Calculated properties

Within HSE06 on r²SCAN geometries, crystalline germanium (Fd-3m) with 6.8×10²⁰ cm⁻³ of vanadium impurities occupying 1.56% of the lattice sites (regularly spaced neutral dopants, constrained to the pristine r2SCAN cell, no SO coupling, CBM assigned to the L point) (remark: not checked against measurements) is found to have a dopant scattering potential for holes (rms matrix element times cell volume, between states 0.55 Å⁻¹ apart and 0.38 eV from the band edge) of 68 eV Å³. Within LAK on r²SCAN geometries, InSb (space group F-43m) doped with 4.5×10²⁰ cm⁻³ Hg occupying 3.12% of the In sublattice (ordered neutral dopants, r2SCAN+rVV10 lattice parameters of the pristine host, spin-orbit coupling neglected) (remark: not checked against measurements) is found to have a dopant scattering potential for holes (rms matrix element times cell volume, between states 0.48 Å⁻¹ apart and 0.25 eV from the band edge) of 80 eV Å³. Within HSE06 on r²SCAN geometries, AlP (F-43m) with Zn on 6.25% of the Al sites (1.5×10²¹ cm⁻³) (periodic array of neutral dopants, at the undoped r2SCAN lattice, no spin-orbit coupling) (remark: not checked against measurements) is found to have a dopant scattering potential for holes (rms matrix element times cell volume, between states 0.81 Å⁻¹ apart and 0.16 eV from the band edge) of 82 eV Å³. Within HSE06 on r²SCAN geometries, GaAlAs2 (P-4m2) with Si on 3.12% of the As sites (6.8×10²⁰ cm⁻³) (ordered alloy, periodic array of neutral dopants, at the undoped r2SCAN lattice, no spin-orbit coupling) (remark: not checked against measurements) is found to have a dopant scattering potential for holes (rms matrix element times cell volume, between states 0.55 Å⁻¹ apart and 0.21 eV from the band edge) of 12 eV Å³. Within r2SCAN, GaAlAs2 (P-4m2) at a substitutional Cd doping level of 1.4×10²¹/cm³ (12.5% of Al positions) (periodically doped ordered alloy, neutral impurities, r2SCAN cell parameters from before doping, excluding SOC) (remark: not checked against measurements) is found to have a dopant scattering potential for holes (rms matrix element times cell volume, between states 0.78 Å⁻¹ apart and 0.23 eV from the band edge) of 110 eV Å³. SiGe:Cd (F-43m, [Cd] = 1.5×10²¹ cm⁻³, 6.25% of the Ge sublattice) (periodically doped ordered alloy, neutral impurities, r2SCAN cell parameters from before doping, excluding SOC) was studied in HSE06 on r²SCAN geometries (remark: not checked against measurements), where its dopant scattering potential for holes (rms matrix element times cell volume, between states 0.80 Å⁻¹ apart and 0.36 eV from the band edge) equals 240 eV Å³. Within r²SCAN on r²SCAN+rVV10 geometries, phosphorus-doped γ-InSe, R3m, with P substituting for 2% of the Se atoms (3.4×10²⁰ /cm³) (bulk layered host, neutral dopants in periodic supercell geometry at the site neighboring 3 In (bottom half of the layer in z), lattice held at undoped r2SCAN+rVV10 values, site sym. 3m, w/o SOC) (remark: not checked against measurements; another form is close in energy, and other methods may prefer it) is found to have a dopant scattering potential for holes (rms matrix element times cell volume, between states 0.62 Å⁻¹ apart and 0.27 eV from the band edge) of 220 eV Å³. Within TASK on r²SCAN+rVV10 geometries, γ-polytype InSe (R3m) where Cd occupies 6.25% of the In sites, dopant density 1.1 × 10²¹ cm⁻³ (no SOC, bulk layered, periodic neutral dopants at the undoped r2SCAN+rVV10 lattice constants, 3m site beside 3 Se and 1 In, lower half of the layer in z) (remark: not checked against measurements; another form is close in energy, and other methods may prefer it) is found to have a dopant scattering potential for holes (rms matrix element times cell volume, between states 0.37 Å⁻¹ apart and 0.61 eV from the band edge) of 200 eV Å³. GaAlAs2 (P-4m2) with Mg on 3.12% of the Al sites (3.4×10²⁰ cm⁻³) (ordered alloy, periodic array of neutral dopants, at the undoped r2SCAN lattice, no spin-orbit coupling) was studied in TASK on r²SCAN geometries (remark: not checked against measurements), where its dopant scattering potential for holes (rms matrix element times cell volume, between states 0.48 Å⁻¹ apart and 0.17 eV from the band edge) equals 44 eV Å³. Within TASK on r²SCAN geometries, InSb (space group F-43m) doped with 4.5×10²⁰ cm⁻³ Cd occupying 3.12% of the In sublattice (ordered neutral dopants, r2SCAN+rVV10 lattice parameters of the pristine host, spin-orbit coupling neglected) (remark: not checked against measurements) is found to have a dopant scattering potential for holes (rms matrix element times cell volume, between states 0.48 Å⁻¹ apart and 0.25 eV from the band edge) of 55 eV Å³. Within TASK on r²SCAN geometries, ZnSe (F-43m) with N on 3.12% of the Se sites (6.9×10²⁰ cm⁻³) (periodic array of neutral dopants, at the undoped r2SCAN lattice, no spin-orbit coupling) (remark: not checked against measurements) is found to have a dopant scattering potential for holes (rms matrix element times cell volume, between states 0.55 Å⁻¹ apart and 0.19 eV from the band edge) of 32 eV Å³. Within TASK on r²SCAN geometries, InAlP2 (P-4m2) at a substitutional Be doping level of 1.4×10²¹/cm³ (12.5% of In positions) (periodically doped ordered alloy, neutral impurities, r2SCAN cell parameters from before doping, excluding SOC) (remark: not checked against measurements) is found to have a dopant scattering potential for holes (rms matrix element times cell volume, between states 0.78 Å⁻¹ apart and 0.21 eV from the band edge) of 3 eV Å³.